First-principles data

Calculations on LaIr2Zn4 (space group P42/mnm) with r²SCAN yield a G-modulus of 25.7 GPa, an E-modulus of 72.0 GPa, a Poisson coefficient of 0.40, a crystal density of 10.8 g cm⁻³, an inverse volume compressibility of 120 GPa and a universal elastic anisotropy index of 1.4.
Calculations on InPd₂Ge (space group P2₁/m, no. 11) with r²SCAN yield a R(450 nm) of 56 %, a R(550 nm) of 57 %, a R(633 nm) of 58 % and a R(650 nm) of 59 %.